Simulation summary

amorphous Ga2O3 (a-Ga2O3), Ga atom (neighbours O at 1.86, 1.93, 1.95 and 2.04 Å; H at 1.64 Å; nearest metal Ga at 3.09 Å; 1.64 Å from the defect) at an O vacancy holding one H (charge -1; as H on metal; the missing O was bonded to 3 Ga; nearest metals Ga at 2.0 Å, Ga at 2.0 Å, Ga at 2.6 Å, Ga at 2.7 Å and Ga at 3.0 Å) by r2SCAN ΔSCF (remark: not checked against measurements; a learned potential made the glass; metals trap two of the electrons; without the cell's charged background, about 0.2 eV higher per unit of positive charge) → Ga 2p BE shift vs. mean Ga BE of the defect-free film -0.41 eV
O monovacancy near the interface of Al2O3-capped, As-terminated In0.5Ga0.5As(001), 1.8 Å into amorphous Al2O3 from interface 1, the upper As-terminated In0.5Ga0.5As(001) face against Al2O3 by TASK (remark: one site in one model; one charge is only metastable; the carrier is trapped on other atoms nearby; the same calculation in HSE06 missed its lab check) → thermodynamic charge-state transition energy (+1/0) from the valence band top of In0.5Ga0.5As -0.32 eV
amorphous HfO2 between Ti3AlC(001) electrodes, Al atom (bonded to 1 O at 1.90 Å and 7 Ti at 2.61 to 3.11 Å; 3.2 Å from the defect's centre; in the electrode's outer plane) at Al on Hf's site (2.9 Å into the amorphous HfO2 from the electrode's outer plane) in a stack by PBEsol ΔSCF on r2SCAN geometries (remark: atoms' shifts narrowly missed their lab check; one small model of the interface; includes a wider rearrangement of the stack; the stack's own moments are left out; the frozen core made Al's shifts 12% off in test molecules) → Al 2p binding energy shift with respect to the average peak position within the electrode without the defect 0.33 eV, initial-state term of the Al 2p XPS chemical shift, measured from the mean peak position within the electrode of the model without the defect 0.26 eV, Al 2p BE shift due to core-hole screening, relative to the mean line inside the electrode with the defect absent 0.07 eV
α-Al2O3, aluminum-site platinum, charge +2, spin 1/2, about C1 symmetry, nucleus: O with 4 Al at 1.85 to 2.00 Å, 3.49 Å from the atom with the most spin by HSE06 → ¹⁷O A-tensor eigenvalue of smallest magnitude 2.14 MHz, ¹⁷O principal hyperfine coupling constant (middle by magnitude) 2.19 MHz, largest-magnitude principal value of the ¹⁷O hyperfine tensor -14.2 MHz, core-polarisation term of the isotropic ¹⁷O HFCC 4.35 MHz